| Formula | Space group | Method | Result |
|---|---|---|---|
| half-Heusler HfPtGe | F-43m | PET-MAD-S 1.6 (machine-learned potential) | shear modulus (Hill average) 54.91 GPa; Young's modulus (Hill average) 147.3 GPa; elastic constant C11 203.8 GPa; elastic constant C12 130.8 GPa; elastic constant C44 72.15 GPa; Poisson's ratio (Hill average) 0.342 |
| orthorhombic Hf2Ti2NbC3N2 | Imm2 | SevenNet-0 (machine-learned potential) | shear modulus (Hill average) 139.7 GPa; Young's modulus (Hill average) 358.6 GPa; highest zone-centre vibration of the computed cell 617.2 cm⁻¹; energy of mixing from Hf2Ti2NbN5 and Hf2Ti2NbC5 in the Imm2 structure -64.08 meV/atom; Poisson's ratio (Hill average) 0.283; longitudinal speed of sound in a polycrystal 7.145 km/s |
| cubic ordered Zn0.75Cd0.25Se | P-43m | Stillinger-Weber (force field) | shear modulus (Hill average) 30.61 GPa; Young's modulus (Hill average) 79.70 GPa; elastic constant C11 100.5 GPa; elastic constant C12 50.40 GPa; elastic constant C44 35.00 GPa; Poisson's ratio (Hill average) 0.302 |
| Ti2Mo2CN3 | Imm2 | MACE-MPA-0 (machine-learned potential) | shear modulus (Hill average) 124.1 GPa; Young's modulus (Hill average) 327.8 GPa; Poisson's ratio (Hill average) 0.321; longitudinal speed of sound in a polycrystal 8.162 km/s; transverse speed of sound in a polycrystal 4.193 km/s; elastic Debye temperature 647.9 K |